DFT results

We ran DFT-HSE06 on an Au atom occupying a Ga lattice site in zinc blende gallium phosphide (F-43m) (M_tot = 1 μ_B at q = -1, M_tot = 0 μ_B at q = -2) (remark: from an extrapolated curve; such barriers missed their lab check, and real ones can be far lower) and found that its classical capture barrier from the configuration-coordinate curves (hole capture at charge -2) is 1.34 eV.

When the gas-phase dissociative electron attachment e⁻ + Nb(NtBu)(OH) → Nb(OH) + NtBu⁻ is calculated with r²SCAN-D4//ωB97X-D3(BJ) (remark: not checked against measurements; a ground state's spin is unsure), the thermochemical threshold energy at 0 K is 4.89 eV.

When gaseous GeH2(SiH3) (name: dihydrido(silyl)germanium) is calculated with ωB97M-V//ωB97X-D3(BJ), the Ge 4p share of the extra electron's orbital in the relaxed anion is 64 %, the Ge 4s share of the extra electron's orbital in the relaxed anion is 18 %, the H 1s share of the extra electron's orbital in the relaxed anion is 9 %, the Si 3p share of the extra electron's orbital in the relaxed anion is 7 % and the root-mean-square radius of the extra electron's orbital in the relaxed anion is 1.9 Å.

We ran PBEsol ΔSCF on r²SCAN+rVV10 geometries on a surface O atom (bonded to 2 Ga and Zn, and to In of the adsorbate; 0.5 Å below the adsorbate-free surface's top heavy atom) beside the adsorbed product of the step O-H* + In(acac)3 → O-In(acac)2* + Hacac on a-InGaZnO4 (6.9 OH/nm²) (adsorption density 0.86 nm⁻²) (remark: its lab check passed, but had no case like this; one small patch, and a learned potential made the glass; the surface is metastable, as it has a lower form; the product may have lower forms) and found that its core-level O 1s binding energy (from the vacuum level of the adsorbate-free surface, calibrated to one measured line) is 535.54 eV and its core-level O 1s binding-energy shift (relative to the substrate's own line) is 0.90 eV.